When Pb5C3Ge2 (space group P3m1) (under 0.5 GPa pressure) is calculated with r2SCAN (remark: doubtful), the longest distance from Pb to its first shell of neighbours is 3.725 Å.
We ran r2SCAN on Pb2Si (space group Imm2) (-0.75% uniaxial strain along [100]) and found that its longest distance from Pb to its first shell of neighbours is 2.998 Å and its mean transverse strain is 0.266 %.
When aragonite-type PbCO3 (+2% (001) biaxial strain) is calculated with PBE, the longest distance from Pb to its first shell of neighbours is 2.862 Å and the strain normal to the (001) plane is -2.113 %.
When Sn2Pb3Si3 (space group Pm) (at 1.5 GPa) is calculated with PBE, the longest distance from Pb to its first shell of neighbours is 3.124 Å and the change in volume is -3.599 %.
We ran PBEsol on PbAl2ZrO6 (space group Imm2) (-1.5% biaxial strain in the (010) plane) and found that its longest distance from Pb to its first shell of neighbours is 2.511 Å and its strain normal to the (010) plane is 1.558 %.
When Au2PbP2 (space group Cmcm) (+0.75% biaxial strain in the (001) plane) is calculated with PBEsol, the longest distance from Pb to its first shell of neighbours is 3.272 Å and the strain normal to the (001) plane is -0.427 %.
We ran PBEsol on Pb2O3 (space group Cmcm) (uniaxial strain ∥ [100]: +1%) and found that its longest distance from Pb to its first shell of neighbours is 2.897 Å and its mean transverse strain is -0.239 %.
We ran rev-vdW-DF2 on PbSnSSe (space group Pm) (-1% (001) biaxial strain) and found that its longest distance from Pb to its first shell of neighbours is 3.634 Å and its strain normal to the (001) plane is 0.385 %.
We ran PBEsol on PbZrO3 (space group Amm2) (+1.5% (100) biaxial strain) and found that its longest distance from Pb to its first shell of neighbours is 2.631 Å and its strain normal to the (100) plane is -1.061 %.
When orthorhombic perovskite BaPbO3 is calculated with r2SCAN, the longest distance from Pb to its first shell of neighbours is 2.177 Å.
We ran PBE on Sr4Cd4Pb3Te3 (space group Cm) (-4.5% (001) biaxial strain) and found that its longest distance from Pb to its first shell of neighbours is 3.151 Å and its strain normal to the (001) plane is 4.769 %.
We ran r2SCAN on Pb3ZrTi2O9 (space group Cmmm) and found that its longest distance from Pb to its first shell of neighbours is 3.054 Å.
We ran PBE on Pb2HfTiO6 (space group Pmm2) and found that its longest distance from Pb to its first shell of neighbours is 2.925 Å.
When Pb2Cd3S4Se (space group Imm2) (-0.75% (001) biaxial strain) is calculated with PBEsol, the longest distance from Pb to its first shell of neighbours is 2.905 Å and the strain normal to the (001) plane is 1.048 %.
When Pb2SnSe3 (space group Pmmm) (at 1.5 GPa) is calculated with PBEsol, the longest distance from Pb to its first shell of neighbours is 3.199 Å and the change in volume is -2.469 %.
When SnPbSi2Ge4 (space group Fmm2) is calculated with PBEsol, the longest distance from Pb to its first shell of neighbours is 2.667 Å.